ZrTiN2 (C2), -1.5% biaxial strain in the (010) plane by DFT (PBEsol) -> D(E) averaged from about 0.4 eV below to about 0.4 eV above E_F 0.384 states/eV per atom, energy difference ΔE with respect to the unstrained lattice 8.219 meV atom⁻¹, average in-plane stress (tensile positive) -8.653 GPa
trigonal NaTi₂Cl₆ (P3̄1m) by r2SCAN meta-GGA -> E_f -1.95 eV per atom